Aniline adsorbed on chlorinated monoclinic HfO2(-111), with 2.3 terminal Cl and 6.9 bridging Cl per nm² (1.31 nm² cell, gas at 10 Pa) was studied in transition-state theory on r2SCAN+rVV10 (remark: not checked against measurements; includes the strain of a crowded layer), where its log10 of the equilibrium fractional coverage by the intact molecule at 250 °C, ignoring reactions equals -7.5.